First-principles data

compound & symmetry & case & method & remark & result \\
\hline
TaW3Mo4 & Pmmm & -1.5% biaxial strain in the (100) plane & r2SCAN & - & longest W–neighbour distance in the first coordination sphere 2.738 angstrom; (100) out-of-plane strain 0.969 % \\
WAlO$_4$ & C2/m, #12 & biaxially strained by -0.5% in the (010) plane & HSE06 & - & longest W–neighbour distance in the first coordination sphere 2.021 angstrom; (010) out-of-plane strain 0.326 % \\
Mo$_2$W$_2$Se$_7$S & Cm, #8 & under uniaxial strain of -0.5% in the [001] direction & r²SCAN+D3(BJ) & - & longest W–neighbour distance in the first coordination sphere 2.526 angstrom; strain averaged over the two transverse directions 0.097 % \\
MoW$_3$O$_{12}$ & Pm, #6 & biaxially strained by -0.8% in the (001) plane & HSE06 & doubtful: two programs disagree under PBEsol & longest W–neighbour distance in the first coordination sphere 2.178 angstrom \\